First-principles data

At the r²SCAN+U level, rhombohedral Mn<sub>2</sub>NiO<sub>24</sub>P<sub>6</sub>Ti<sub>3</sub> [R3] (at 600 K) shows a frequency below which heat is carried (50%) of 45 cm-1 and a frequency below which heat is carried (90%) of 211 cm-1.
According to r²SCAN+rVV10, P6 Sr3 U1 Y2 [C2/m] (evaluated at temperature T = 300 K) has a frequency below which heat is carried (50%) of 58 cm-1 and a frequency below which heat is carried (90%) of 111 cm-1.
According to r²SCAN+U, orthorhombic gadolinium molybdenum oxide Gd<sub>3</sub>MoO<sub>7</sub> [P2<sub>1</sub>2<sub>1</sub>2<sub>1</sub>] (at 300 K) has a frequency below which heat is carried (50%) of 39 cm-1 and a frequency below which heat is carried (90%) of 216 cm-1.
According to r2SCAN, Al<sub>5</sub>La<sub>3</sub>O<sub>12</sub> garnet (at 300 K) has a frequency below which heat is carried (50%) of 55 cm-1 and a frequency below which heat is carried (90%) of 144 cm-1.
According to r²SCAN+U, monoclinic CoNiO<sub>6</sub>Te<sub>2</sub> [C2] (at 300 K) has a frequency below which heat is carried (50%) of 42 cm-1 and a frequency below which heat is carried (90%) of 166 cm-1.
At the r2SCAN level, tetragonal barium praseodymium copper oxide BaPr<sub>2</sub>CuO<sub>5</sub> [P4/mbm] (at 300 K) shows a frequency below which heat is carried (50%) of 61 cm-1 and a frequency below which heat is carried (90%) of 252 cm-1.
According to r²SCAN+U, MnSnF6 [R-3] (at 300 K) has a frequency below which heat is carried (50%) of 52 cm-1 and a frequency below which heat is carried (90%) of 156 cm-1.
At the r²SCAN+rVV10 level, tetragonal copper gold indium telluride CuAuIn<sub>2</sub>Te<sub>4</sub> [I-4] (at 300 K) shows a frequency below which heat is carried (50%) of 19 cm-1 and a frequency below which heat is carried (90%) of 65 cm-1.
According to r²SCAN+U, monoclinic Ba<sub>2</sub>CaCuF<sub>14</sub>Mn<sub>2</sub> [C2/c] (at 300 K) has a frequency below which heat is carried (50%) of 40 cm-1 and a frequency below which heat is carried (90%) of 167 cm-1.
At the r²SCAN+U level, rhombohedral C<sub>2</sub>CaNiO<sub>6</sub> [R-3] (at 300 K) shows a frequency below which heat is carried (50%) of 79 cm-1 and a frequency below which heat is carried (90%) of 198 cm-1.
According to r2SCAN, monoclinic calcium tantalum oxide Ca<sub>4</sub>Ta<sub>2</sub>O<sub>9</sub> [P2<sub>1</sub>/c] (at 600 K) has a frequency below which heat is carried (50%) of 53 cm-1 and a frequency below which heat is carried (90%) of 243 cm-1.
At the r²SCAN+U+rVV10 level, rhombohedral manganese platinum oxide Mn<sub>3</sub>PtO<sub>8</sub> [R-3m] (at 600 K) shows a frequency below which heat is carried (50%) of 92 cm-1 and a frequency below which heat is carried (90%) of 248 cm-1.
According to r²SCAN+rVV10, Hf3Te2 [I4/mmm] (at 600 K) has a frequency below which heat is carried (50%) of 46 cm-1 and a frequency below which heat is carried (90%) of 116 cm-1.
According to r2SCAN, tetragonal AlFO<sub>4</sub>Sr<sub>3</sub> [I4/mcm] (at 300 K) has a frequency below which heat is carried (50%) of 86 cm-1 and a frequency below which heat is carried (90%) of 386 cm-1.
At the r2SCAN level, GdLu3S6 [P21/m] (at 600 K) shows a frequency below which heat is carried (50%) of 44 cm-1 and a frequency below which heat is carried (90%) of 100 cm-1.
At the r2SCAN level, monoclinic lanthanum vanadium oxide LaVO<sub>4</sub> [P2<sub>1</sub>/c] (at 300 K) shows a frequency below which heat is carried (50%) of 55 cm-1 and a frequency below which heat is carried (90%) of 315 cm-1.
According to r2SCAN, tetragonal vanadium sulfide V<sub>3</sub>S [I-42m] (at 300 K) has a frequency below which heat is carried (50%) of 80 cm-1 and a frequency below which heat is carried (90%) of 177 cm-1.
According to r2SCAN, orthorhombic terbium tin sulfide Tb<sub>2</sub>SnS<sub>5</sub> [Pbam] (at 300 K) has a frequency below which heat is carried (50%) of 50 cm-1 and a frequency below which heat is carried (90%) of 144 cm-1.
At the r2SCAN level, tetragonal silver zinc aluminum sulfide AgZn<sub>2</sub>AlS<sub>4</sub> [I-42m] (at 300 K) shows a frequency below which heat is carried (50%) of 31 cm-1 and a frequency below which heat is carried (90%) of 104 cm-1.
According to r2SCAN, orthorhombic CaO<sub>4</sub>Te [Pbcn] (at 600 K) has a frequency below which heat is carried (50%) of 56 cm-1 and a frequency below which heat is carried (90%) of 197 cm-1.
At the r2SCAN level, tetragonal AsO<sub>8</sub>Sc<sub>2</sub>V [I-4m2] (at 300 K) shows a frequency below which heat is carried (50%) of 98 cm-1 and a frequency below which heat is carried (90%) of 282 cm-1.
According to r2SCAN, α-O<sub>3</sub>Rh<sub>2</sub> (at 300 K) has a frequency below which heat is carried (50%) of 102 cm-1 and a frequency below which heat is carried (90%) of 224 cm-1.
At the r2SCAN level, orthorhombic strontium bismuth oxide Sr<sub>2</sub>Bi<sub>2</sub>O<sub>7</sub> [Imma] (at 300 K) shows a frequency below which heat is carried (50%) of 42 cm-1 and a frequency below which heat is carried (90%) of 227 cm-1.
According to r2SCAN, MnGa2Se4 [I-4] (at 300 K) has a frequency below which heat is carried (50%) of 37 cm-1 and a frequency below which heat is carried (90%) of 74 cm-1.
According to r²SCAN+rVV10, orthorhombic strontium magnesium arsenide Sr<sub>2</sub>MgAs<sub>2</sub> [Cmc2<sub>1</sub>] (at 300 K) has a frequency below which heat is carried (50%) of 43 cm-1 and a frequency below which heat is carried (90%) of 108 cm-1.
According to r2SCAN, trigonal barium palladium molybdenum oxide BaPdMoO<sub>6</sub> [P312] (at 600 K) has a frequency below which heat is carried (50%) of 54 cm-1 and a frequency below which heat is carried (90%) of 257 cm-1.
At the r²SCAN+U level, monoclinic magnesium cobalt vanadium oxide MgCo<sub>2</sub>V<sub>2</sub>O<sub>8</sub> [C2/m] (at 600 K) shows a frequency below which heat is carried (50%) of 78 cm-1 and a frequency below which heat is carried (90%) of 285 cm-1.
At the r2SCAN level, tetragonal lanthanum indium sulfide La<sub>5</sub>InS<sub>8</sub> [I-4] (at 300 K) shows a frequency below which heat is carried (50%) of 34 cm-1 and a frequency below which heat is carried (90%) of 106 cm-1.
At the r2SCAN level, Ti3Ni4Sb4 [I-42m] (at 300 K) shows a frequency below which heat is carried (50%) of 54 cm-1 and a frequency below which heat is carried (90%) of 108 cm-1.
At the r²SCAN+U level, CaMg2VF8 [Cmmm] (at 300 K) shows a frequency below which heat is carried (50%) of 107 cm-1 and a frequency below which heat is carried (90%) of 267 cm-1.
According to r²SCAN+U, tetragonal nickel aluminum chromium oxide NiAlCrO<sub>4</sub> [P4<sub>1</sub>] (at 300 K) has a frequency below which heat is carried (50%) of 92 cm-1 and a frequency below which heat is carried (90%) of 281 cm-1.
According to r²SCAN+U, orthorhombic scandium tungsten oxide ScWO<sub>4</sub> [Cmmm] (at 300 K) has a frequency below which heat is carried (50%) of 93 cm-1 and a frequency below which heat is carried (90%) of 254 cm-1.